First-principles data

Calculations on Sr6AlGaO2 (Fm-3m) with DFT-PBEsol (remark: doubtful: the cell and its end members may not have kept one structure) yield an energy of mixing from Sr3GaO and Sr3AlO in the Pm-3m structure of 0.502 meV/atom.